Computed values

r2SCAN, with independent particles run on MgAuGa (space group P-62m, no. 189) finished: k_film(193 nm) = 1.73, film RI at 193 nm = 0.87
r2SCANh run on Bi14WO24 (space group P1, no. 1) finished: atomic volume = 17.1 Å³ per atom
Meep, on r2SCAN run on ScPtSn (space group P-62c, no. 190) finished: wire grid polarizer contrast ratio at 365 nm = 32.9 dB, wire-grid polarizer transmittance at 365 nm = 65 %
r2SCAN+rVV10 run on LaY3S6 (space group P21/m, no. 11) finished: atomic volume = 23.9 Å³ per atom
r2SCAN+rVV10 run on ScSbTe3 (space group Pnma) (remark: without LO-TO splitting) finished: highest-frequency Γ mode without LO–TO splitting = 255 cm-1
r2SCAN+rVV10 run on SrLa5Bi6 (space group C2/m, no. 12) finished: bulk modulus B0 = 49 GPa
r2SCAN run on La4SiO2 (space group R-3m) finished: formation energy per atom = -1.78 eV atom⁻¹
strained cells' levels (r2SCAN, without spin-orbit coupling) run on Mg2AsN3 (space group Cmc21, no. 36) finished: hole deformation potential Ξh = 2.8 eV
r2SCAN run on NiCu7 (space group Fm-3m, no. 225) finished: ratio of the second-largest to the largest principal plasma energy = 1, fraction of incident solar radiation absorbed by a flat surface = 25 %, visible light transmission (VLT) at 10 nm film thickness = 30 %, localized surface plasmon resonance quality factor −ε1/ε2 at 633 nm = 0.96, reflectance at 633 nm = 72 %, polarization contrast in reflectance at 633 nm = 0 points
Boltzmann equation in r2SCAN, with Zn's mass set to 54.9 run on ZrCuSiAs-type LaZnAsO, temperature: 300, mass of: Zn, mass: 54.9 finished: average lattice thermal conductivity at 300 K (BTE, r2SCAN) with the atomic mass of one element changed = 6.65 W/m·K, largest principal value of the r2SCAN BTE lattice thermal conductivity tensor at 300 K with the mass of one element artificially altered = 8.28 W/m·K, r2SCAN BTE phonon thermal conductivity κph in the direction of poorest heat conduction at 300 K, with one element assigned a different mass = 3.38 W/m·K, κL,max/κL,min at 300 K (r²SCAN, BTE, mass of one element modified) = 2.45, isotopically pure average lattice thermal conductivity at 300 K (r2SCAN, BTE, one element's mass changed) = 6.69 W/m·K, average phonon linewidth-to-frequency ratio at 300 K from the r2SCAN Boltzmann transport equation with the mass of one element modified = 1.80 %
r2SCAN run on scheelite-type rubidium perrhenate finished: formation energy per atom = -2.05 eV atom⁻¹; vs expt.: formation enthalpy = -256.9 kcal/mol (298 K)
r2SCAN run on Cu2MgGeTe4 (space group I-42m, no. 121) finished: atomic volume = 28.4 Å³ per atom